Within r2SCAN, ZnSiO3 (space group Pbca) is found to have an energy above hull of 29 meV/atom, a cohesive energy of 5.39 eV/atom and a density of 4.24 g/cm³. Measurements on ZnSiO3 (amorphous) find a density of 3.86 g/cm³ (glass).

YNi4Si (space group Cmmm) was studied in r2SCAN, where its mean phonon frequency (Y) equals 142 cm-1, its mean phonon frequency (Ni) equals 195 cm-1 and its mean phonon frequency (Si) equals 304 cm-1.

Within r2SCAN+rVV10, YAlSe3 (space group Pm) (at 300 K) is found to have a lattice thermal conductivity within one 100 nm grain (a) of 0.54 W/(m K), a lattice thermal conductivity within one 100 nm grain (b) of 2.8 W/(m K) and a lattice thermal conductivity within one 100 nm grain (c) of 0.68 W/(m K).

Within PBEsol+SOC, SrAuAl (space group P2_13) is found to have a plasma energy of 2.2 eV, a root mean square Fermi speed of 0.44 ×10⁶ m/s, a states of both spins at Fermi level of 0.26 per eV per atom, an electron phonon coupling lambda of 0.21, a transport electron phonon coupling of 0.21 and a phonon energy below which half of the transport coupling lies of 9.4 meV.

Within r2SCAN+SOC, mobile electrons in KSb2 (space group C2/m) (remark: The undoped crystal's own electrons and holes change the coefficient by 10 μV/K or more up to 10¹⁸ per cm³ at 600 K and up to 10¹⁹ at 900 K, and the second set's often at heavier doping and lower temperature too. Those values hang on the gap, and on giving electrons and holes the same relaxation time. r2SCAN usually makes a gap too narrow. HSE06 gives these bands a gap of 0.64 eV) is found to have a highest power factor over relaxation time (300 K) of 8.5 ×10¹⁰ W/(m K² s), a highest power factor over relaxation time (600 K) of 25 ×10¹⁰ W/(m K² s) and a highest power factor over relaxation time (900 K) of 42 ×10¹⁰ W/(m K² s).

KVO2(SO4) (space group P2_12_12_1) was studied in r2SCAN, where its powder d equals 0.68 pm/V, its largest d with pump and harmonic polarised alike equals 0.92 pm/V and its Miller ratio equals 0.068 pm/V.

Mobile electrons in As2Se3 (space group P-3m1) was studied in HSE06+SOC, where its Seebeck coefficient at 600 K (doping 1e+18 per cm³) equals -507 μV/K, its Seebeck coefficient at 600 K (doping 1e+19 per cm³) equals -318 μV/K, its Seebeck coefficient at 600 K (doping 1e+20 per cm³) equals -160 μV/K and its Seebeck coefficient at 600 K (doping 1e+21 per cm³) equals -82 μV/K.

Cu2Cr3HfSe8 (space group R-3m) (at 600 K) was studied in r2SCAN, where its median free path (heat carriers) equals 60 nm, its median speed (heat carriers) equals 2.1 km/s and its median lifetime (heat carriers) equals 21 ps.

Ba2MgSe3 (space group Pnma) was studied in r2SCAN+rVV10 (remark: without LO-TO splitting), where its highest zone-center phonon equals 306 cm-1.

Within r2SCAN, LiCo5S8 (space group F-43m) is found to have a calculated whole band gap of the insulating spin of 0.70 eV.

Cu2TeS3 (space group Cc) was studied in HSE06, where its electronic permittivity equals 8.98, its refractive index equals 3.00, its birefringence equals 0.281, its reflectance below the gap equals 0.250 and its electronic polarisability equals 21.0 Å³ per formula unit.

Within r2SCAN, ordered Ba0.5Sr0.5Y2O4 (space group Pmc2_1) is found to have a refractive indices for light polarised (along a) of 2.002, a refractive indices for light polarised (along b) of 1.979 and a refractive indices for light polarised (along c) of 1.964.

Within r2SCAN, Ag2AlBO4 (space group I-4) (remark: signs depend on the cell's orientation) is found to have a piezoelectric stress coefficient (e14) of 0.27 C/m², a piezoelectric stress coefficient (e15) of -0.31 C/m², a piezoelectric stress coefficient (e31) of -0.60 C/m² and a piezoelectric stress coefficient (e36) of 0.02 C/m².

BaCaMgAs2 (space group Cmc2_1) (at 600 K) was studied in r2SCAN+rVV10, where its cubic forces at classical thermal displacements percent of harmonic equals 25, its four phonon percent of heat carrying phonons scattering equals 12 and its tunnelling percent of conductivity equals 11.

Within HSE06+SOC, mobile electrons in fluornatrocoulsellite (Na3CaMg3AlF14) is found to have a Seebeck coefficient at 300 K (doping 1e+18 per cm³) of -420 μV/K, a Seebeck coefficient at 300 K (doping 1e+19 per cm³) of -229 μV/K and a Seebeck coefficient at 300 K (doping 1e+20 per cm³) of -76 μV/K.

Within r2SCAN+rVV10, ordered InSe0.25S0.75 (space group Pmn2_1) (remark: without LO-TO splitting) is found to have a highest zone-center phonon of 336 cm-1.